According to r²SCAN, Sc2PdAg (space group Fm-3m) has a density of states within about 0.2 eV of the Fermi level of 0.709 states/eV per atom, a mean Fermi velocity of 5.352 10⁵ m/s, a shear modulus (Hill average) of 34.24 GPa, a Young's modulus (Hill average) of 92.64 GPa, an elastic constant C11 of 144.3 GPa and an elastic constant C12 of 85.09 GPa.
At the mBEEF level, ordered RbLiMg0.5Zn0.5Se2 (space group C222) shows a mean electron mass of 0.28 electron masses.